Computed values

Cd2SSe in R-3m, +1.5% shear strain between [1-100] and [11-20] / mBJ / calculated direct band gap: 1.143 eV
Y3Rh2NiIn3 in P-62m / r2SCAN-L (remark: doubtful) / density of states within about 0.2 eV of the Fermi energy: 0.578 states/eV per atom